{"compound": "MoO3", "space_group": "R-3c", "method": "r²SCAN", "crystallographic density D_x [g/cm3]": 4.697, "lattice parameter along the a axis [Å]": 5.182, "length of lattice vector c [Å]": 13.13, "average distance from the Mo site to its 6 nearest neighbors [Å]": 1.897, "lab value": "MoO3 (orthorhombic, Pnma): density = 4.692 g/cm³"}
{"compound": "Ni2Gd2GeSi", "space_group": "P-6m2", "method": "GGA-PBEsol", "crystallographic density D_x [g/cm3]": 8.147, "average nearest-neighbor distance [Å]": 2.563, "lattice parameter along the a axis [Å]": 4.053, "length of lattice vector c [Å]": 7.632, "average distance from the Gd site to its 12 nearest neighbors [Å]": 3.019}